First-principles data

| crystal | system | method | remark | result |
|---|---|---|---|---|
| the sublimation In2(C8H15N2)2(Me)4(s) → In2(C8H15N2)2(Me)4(g) (C8H15N2 has SMILES CC(C)(C)N=C1CCC[N-]1) | molecular crystal, space group P21/c, 4 formula units per primitive cell, hypothetical packing copied from the Al analogue | PBE0-D4//rev-vdW-DF2 | the same calculation in rev-vdW-DF2 missed its lab check on differences between like compounds; the real compound may be bridged, and far less volatile | static sublimation energy (no vibrations) 121.9 kJ/mol; sublimation enthalpy at 298 K (estimated as the static energy minus 2RT) 117.0 kJ/mol; D4 dispersion part of the static sublimation energy 144.7 kJ/mol |
| solid Lu(phen)(acac)3 | molecular crystal, space group P21/c, 4 formula units per primitive cell, hypothetical packing copied from the Er analogue | r²SCAN+rVV10//rev-vdW-DF2 | the same calculation in rev-vdW-DF2 missed its lab check on differences between like compounds | static sublimation energy (no vibrations) 202.1 kJ/mol; sublimation enthalpy at 298 K (estimated as the static energy minus 2RT) 197.1 kJ/mol |
| solid Al(C9H15O2)3 (C9H15O2 has SMILES CCCCC(C(C)=O)=C(C)[O-]) | molecular crystal, space group P-1, 2 formula units per primitive cell, hypothetical packing copied from the Co analogue | r²SCAN+rVV10//rev-vdW-DF2 | the same calculation in rev-vdW-DF2 missed its lab check on differences between like compounds | static sublimation energy (no vibrations) 207.4 kJ/mol; sublimation enthalpy at 298 K (estimated as the static energy minus 2RT) 202.5 kJ/mol |
| solid Ga(CNtBu)(tBu)3 | molecular crystal, space group P21/c, 8 formula units per primitive cell | r²SCAN+rVV10//rev-vdW-DF2 | the same calculation in rev-vdW-DF2 missed its lab check on differences between like compounds | static sublimation energy (no vibrations) 117.6 kJ/mol; sublimation enthalpy at 298 K (estimated as the static energy minus 2RT) 112.6 kJ/mol |
| solid Ga(C4H10NO)(tBu)2 (C4H10NO has SMILES CNCCC[O-]) | molecular crystal, space group Pbcn, 8 formula units per primitive cell | r²SCAN+rVV10//rev-vdW-DF2 | the same calculation in rev-vdW-DF2 missed its lab check on differences between like compounds | static sublimation energy (no vibrations) 123.7 kJ/mol; sublimation enthalpy at 298 K (estimated as the static energy minus 2RT) 118.8 kJ/mol |
| the sublimation 1/2 Nb2(C3H9NSi)2(NMe2)6(s) → NbC9H27N4Si(g) (C3H9NSi has SMILES C[Si](C)(C)[N-2]) | molecular crystal, space group P-1, 6 formula units per primitive cell, hypothetical packing copied from the Ta analogue | r²SCAN+rVV10//rev-vdW-DF2 | the same calculation in rev-vdW-DF2 missed its lab check on differences between like compounds | static sublimation energy (no vibrations) 128.3 kJ/mol; sublimation enthalpy at 298 K (estimated as the static energy minus 2RT) 123.3 kJ/mol |
| solid Hf(C7H13N2)2(NEt2)2 (C7H13N2 has SMILES CN=C(C)C=C(C)[N-]C) | molecular crystal, space group P21/c, 4 formula units per primitive cell, hypothetical packing copied from the Zr analogue | PBE0-D4//rev-vdW-DF2 | the same calculation in rev-vdW-DF2 missed its lab check on differences between like compounds | static sublimation energy (no vibrations) 119.3 kJ/mol; sublimation enthalpy at 298 K (estimated as the static energy minus 2RT) 114.4 kJ/mol; D4 dispersion part of the static sublimation energy 140.6 kJ/mol |
| solid Ni(hfac)2(MeCN)2 | molecular crystal, space group Cmce, 2 formula units per primitive cell | r²SCAN-D4//rev-vdW-DF2 | the same calculation in rev-vdW-DF2 missed its lab check on differences between like compounds | static sublimation energy (no vibrations) 171.9 kJ/mol; sublimation enthalpy at 298 K (estimated as the static energy minus 2RT) 166.9 kJ/mol; D4 dispersion part of the static sublimation energy 72.8 kJ/mol |
| solid Fe(C5H4F)2 (C5H4F has SMILES Fc1cc[cH-]c1) | molecular crystal, space group P21/c, 4 formula units per primitive cell | PBE0-D4//rev-vdW-DF2 | the same calculation in rev-vdW-DF2 missed its lab check on differences between like compounds | static sublimation energy (no vibrations) 76.9 kJ/mol; sublimation enthalpy at 298 K 71.0 kJ/mol; D4 dispersion part of the static sublimation energy 81.1 kJ/mol |
| solid Sc(C9H15O2)3 (C9H15O2 has SMILES CCCCC(C(C)=O)=C(C)[O-]) | molecular crystal, space group P-1, 2 formula units per primitive cell, hypothetical packing copied from the Co analogue | r²SCAN+rVV10//rev-vdW-DF2 | the same calculation in rev-vdW-DF2 missed its lab check on differences between like compounds | static sublimation energy (no vibrations) 200.8 kJ/mol; sublimation enthalpy at 298 K (estimated as the static energy minus 2RT) 195.8 kJ/mol |
| sublimation In2(C5H9O2)2(C4H9)4(s) → In2(C5H9O2)2(C4H9)4(g) (C5H9O2 has SMILES [O-]CC1CCCO1, C4H9 has SMILES [CH2-]C(C)C) | molecular crystal, space group P-1, 1 formula unit per primitive cell, hypothetical packing copied from the Al analogue | r²SCAN+rVV10//rev-vdW-DF2 | the same calculation in rev-vdW-DF2 missed its lab check on differences between like compounds | static sublimation energy (no vibrations) 174.2 kJ/mol; sublimation enthalpy at 298 K 171.4 kJ/mol |
| the sublimation Zr2(C6H15NSi)2(NMe2)4(s) → Zr2(C6H15NSi)2(NMe2)4(g) (C6H15NSi has SMILES CC[Si]([N-2])(CC)CC) | molecular crystal, space group P21/c, 2 formula units per primitive cell, hypothetical packing copied from the Ti analogue | r²SCAN-D4//rev-vdW-DF2 | the same calculation in rev-vdW-DF2 missed its lab check on differences between like compounds | static sublimation energy (no vibrations) 127.4 kJ/mol; sublimation enthalpy at 298 K 125.7 kJ/mol; D4 dispersion part of the static sublimation energy 91.7 kJ/mol |
| sublimation Zn4(C5H9O2)4(Et)4(s) → Zn4(C5H9O2)4(Et)4(g) (C5H9O2 has SMILES [O-]CC1CCCO1) | molecular crystal, space group I41/a, 2 formula units per primitive cell | rev-vdW-DF2 | this method missed its lab check on differences between like compounds; this functional's sublimation energies depend on the pseudopotentials | static sublimation energy (no vibrations) 191.7 kJ/mol; sublimation enthalpy at 298 K 190.5 kJ/mol; energy to separate the crystal into unrelaxed molecules 198.1 kJ/mol; energy change of a free molecule on relaxing from its shape in the crystal -6.3 kJ/mol |
| solid Fe2(C4H8S2)(CO)6 (C4H8S2 has SMILES CCC([S-])C[S-]) | molecular crystal, space group P-1, 4 formula units per primitive cell, an ordered model of a disordered crystal | rev-vdW-DF2 | this method missed its lab check on differences between like compounds; this functional's sublimation energies depend on the pseudopotentials | static sublimation energy (no vibrations) 102.1 kJ/mol; sublimation enthalpy at 298 K (estimated as the static energy minus 2RT) 97.1 kJ/mol; energy to separate the crystal into unrelaxed molecules 107.2 kJ/mol; energy change of a free molecule on relaxing from its shape in the crystal -5.1 kJ/mol |
| solid Zr(C6H6NO)2(OtBu)2 (C6H6NO has SMILES [O-]Cc1ccccn1) | molecular crystal, space group P21/c, 8 formula units per primitive cell, hypothetical packing copied from the Ti analogue | r²SCAN-D4//rev-vdW-DF2 | the same calculation in rev-vdW-DF2 missed its lab check on differences between like compounds | static sublimation energy (no vibrations) 144.1 kJ/mol; sublimation enthalpy at 298 K (estimated as the static energy minus 2RT) 139.1 kJ/mol; D4 dispersion part of the static sublimation energy 83.9 kJ/mol |
| solid C12H28GeN2S2Te (SMILES CN(C)CC(C)(C)[S][Ge]1([Te-])[S]C(C)(C)C[N+]1(C)C) | molecular crystal, space group P21/c, 4 formula units per primitive cell | r²SCAN-D4//rev-vdW-DF2 | the same calculation in rev-vdW-DF2 missed its lab check on differences between like compounds | static sublimation energy (no vibrations) 126.7 kJ/mol; sublimation enthalpy at 298 K (estimated as the static energy minus 2RT) 121.7 kJ/mol; D4 dispersion part of the static sublimation energy 76.1 kJ/mol |
| solid Hf(iPr-amd)2Cl2 | molecular crystal, space group P21/c, 8 formula units per primitive cell, hypothetical packing copied from the Zr analogue | r²SCAN+rVV10//rev-vdW-DF2 | the same calculation in rev-vdW-DF2 missed its lab check on differences between like compounds | static sublimation energy (no vibrations) 144.0 kJ/mol; sublimation enthalpy at 298 K (estimated as the static energy minus 2RT) 139.0 kJ/mol |
| solid BNH3F3 | molecular crystal, space group Pbca, 8 formula units per primitive cell | rev-vdW-DF2 | this method missed its lab check on differences between like compounds; the molecule's bonding changes as it leaves the crystal; this functional's sublimation energies depend on the pseudopotentials | static sublimation energy (no vibrations) 121.3 kJ/mol; sublimation enthalpy at 298 K 115.2 kJ/mol; energy to separate the crystal into unrelaxed molecules 136.0 kJ/mol; energy change of a free molecule on relaxing from its shape in the crystal -14.7 kJ/mol |
| sublimation 1/2 Mn2(C9H20N3)2(hmds)2(s) → MnC15H38N4Si2(g) (C9H20N3 has SMILES CCN(CC)C(=[N-])N(CC)CC) | molecular crystal, space group P-1, 2 formula units per primitive cell | r²SCAN-D4//rev-vdW-DF2 | the same calculation in rev-vdW-DF2 missed its lab check on differences between like compounds; the crystal's bond lengths may be wrong, to judge by measurements | static sublimation energy (no vibrations) 210.7 kJ/mol; sublimation enthalpy at 298 K (estimated as the static energy minus 2RT) 205.7 kJ/mol |
| sublimation In2(C7H16NO)2(tBu)4(s) → In2(C7H16NO)2(tBu)4(g) (C7H16NO has SMILES CC(C)(C)NCCC[O-]) | molecular crystal, space group C2/c, 4 formula units per primitive cell, hypothetical packing copied from the Ga analogue, an ordered model of a disordered crystal | r²SCAN+rVV10//rev-vdW-DF2 | the same calculation in rev-vdW-DF2 missed its lab check on differences between like compounds | static sublimation energy (no vibrations) 177.1 kJ/mol; sublimation enthalpy at 298 K (estimated as the static energy minus 2RT) 172.2 kJ/mol |
| solid Gd(C13H28N3)(C5H5)2 (C13H28N3 has SMILES CC(C)N=C([N-]C(C)C)N(C(C)C)C(C)C) | molecular crystal, space group P21/c, 4 formula units per primitive cell, hypothetical packing copied from the Y analogue | r²SCAN+rVV10//rev-vdW-DF2 | the same calculation in rev-vdW-DF2 missed its lab check on differences between like compounds | static sublimation energy (no vibrations) 147.4 kJ/mol; sublimation enthalpy at 298 K (estimated as the static energy minus 2RT) 142.5 kJ/mol |
| solid Ti(C3H9SSi)2(C5H5)2 (C3H9SSi has SMILES C[Si](C)(C)[S-]) | molecular crystal, space group P21/c, 8 formula units per primitive cell | PBE0-D4//rev-vdW-DF2 | the same calculation in rev-vdW-DF2 missed its lab check on differences between like compounds | static sublimation energy (no vibrations) 122.0 kJ/mol; sublimation enthalpy at 298 K (estimated as the static energy minus 2RT) 117.0 kJ/mol; D4 dispersion part of the static sublimation energy 131.8 kJ/mol |
| solid Cr(hmds)2(tmeda) | molecular crystal, space group C2/c, 4 formula units per primitive cell | r²SCAN-D4//rev-vdW-DF2 | the same calculation in rev-vdW-DF2 missed its lab check on differences between like compounds | static sublimation energy (no vibrations) 140.5 kJ/mol; sublimation enthalpy at 298 K (estimated as the static energy minus 2RT) 135.6 kJ/mol; D4 dispersion part of the static sublimation energy 92.9 kJ/mol |
| solid Fe(C10H16NO)(C5H5) (C10H16NO has SMILES CC([c-]1ccc(CO)c1)N(C)C) | molecular crystal, space group P212121, 4 formula units per primitive cell | r²SCAN+rVV10//rev-vdW-DF2 | the same calculation in rev-vdW-DF2 missed its lab check on differences between like compounds | static sublimation energy (no vibrations) 149.2 kJ/mol; sublimation enthalpy at 298 K (estimated as the static energy minus 2RT) 144.2 kJ/mol |
| sublimation 1/2 Al2(C9H14N2)2(Me)2(s) → AlC10H17N2(g) (C9H14N2 has SMILES CC(C)(C)[N-]Cc1ccc[n-]1) | molecular crystal, space group C2/c, 4 formula units per primitive cell | PBE0-D4//rev-vdW-DF2 | the same calculation in rev-vdW-DF2 missed its lab check on differences between like compounds | static sublimation energy (no vibrations) 194.4 kJ/mol; sublimation enthalpy at 298 K (estimated as the static energy minus 2RT) 189.5 kJ/mol |
| solid Gd(C13H32N3Si2)(hmds)2 (C13H32N3Si2 has SMILES CC(C)N=C([N-]C(C)C)N([Si](C)(C)C)[Si](C)(C)C) | molecular crystal, space group P21/c, 4 formula units per primitive cell, hypothetical packing copied from the Ce analogue | r²SCAN-D4//rev-vdW-DF2 | the same calculation in rev-vdW-DF2 missed its lab check on differences between like compounds | static sublimation energy (no vibrations) 138.4 kJ/mol; sublimation enthalpy at 298 K (estimated as the static energy minus 2RT) 133.4 kJ/mol; D4 dispersion part of the static sublimation energy 113.8 kJ/mol |
| solid Mn(C5H4I)(CO)3 (C5H4I has SMILES Ic1cc[cH-]c1) | molecular crystal, space group P212121, 4 formula units per primitive cell | r²SCAN-D4//rev-vdW-DF2 | the same calculation in rev-vdW-DF2 missed its lab check on differences between like compounds | static sublimation energy (no vibrations) 87.2 kJ/mol; sublimation enthalpy at 298 K 82.1 kJ/mol; D4 dispersion part of the static sublimation energy 48.8 kJ/mol |
| solid Dy(C12H26N5)(C5H5)2 (C12H26N5 has SMILES CC(C)N=C(N=C(N(C)C)N(C)C)[N-]C(C)C) | molecular crystal, space group P-1, 2 formula units per primitive cell | r²SCAN-D4//rev-vdW-DF2 | the same calculation in rev-vdW-DF2 missed its lab check on differences between like compounds | static sublimation energy (no vibrations) 130.5 kJ/mol; sublimation enthalpy at 298 K (estimated as the static energy minus 2RT) 125.6 kJ/mol; D4 dispersion part of the static sublimation energy 90.4 kJ/mol |
| the sublimation Os2(C5H4Me)2(CO)4(s) → Os2(C5H4Me)2(CO)4(g) | molecular crystal, space group P21/c, 2 formula units per primitive cell, hypothetical packing copied from the Ru analogue | r²SCAN-D4//rev-vdW-DF2 | the same calculation in rev-vdW-DF2 missed its lab check on differences between like compounds | static sublimation energy (no vibrations) 134.6 kJ/mol; sublimation enthalpy at 298 K 129.7 kJ/mol; D4 dispersion part of the static sublimation energy 75.0 kJ/mol |
| solid Pd(C8H12NO4)2 (C8H12NO4 has SMILES CCC(=N)C(C(=O)OC)=C([O-])OC) | molecular crystal, space group P21/c, 4 formula units per primitive cell | rev-vdW-DF2 | this method missed its lab check on differences between like compounds; this functional's sublimation energies depend on the pseudopotentials | static sublimation energy (no vibrations) 201.2 kJ/mol; sublimation enthalpy at 298 K (estimated as the static energy minus 2RT) 196.2 kJ/mol; energy to separate the crystal into unrelaxed molecules 217.1 kJ/mol; energy change of a free molecule on relaxing from its shape in the crystal -15.9 kJ/mol |
| solid Co(C15H23Si2)2 (C15H23Si2 has SMILES C[Si](C)(C)c1cc([Si](C)(C)C)[c-]2ccccc12) | molecular crystal, space group P21/c, 4 formula units per primitive cell | rev-vdW-DF2 | this method missed its lab check on differences between like compounds; this functional's sublimation energies depend on the pseudopotentials | static sublimation energy (no vibrations) 160.3 kJ/mol; sublimation enthalpy at 298 K (estimated as the static energy minus 2RT) 155.3 kJ/mol; energy to separate the crystal into unrelaxed molecules 168.1 kJ/mol; energy change of a free molecule on relaxing from its shape in the crystal -7.8 kJ/mol |
| solid Ta(C2H6NO)(NMe2)4 (C2H6NO has SMILES CN(C)[O-]) | molecular crystal, space group Pca21, 8 formula units per primitive cell | r²SCAN-D4//rev-vdW-DF2 | the same calculation in rev-vdW-DF2 missed its lab check on differences between like compounds | static sublimation energy (no vibrations) 91.5 kJ/mol; sublimation enthalpy at 298 K (estimated as the static energy minus 2RT) 86.6 kJ/mol; D4 dispersion part of the static sublimation energy 59.4 kJ/mol |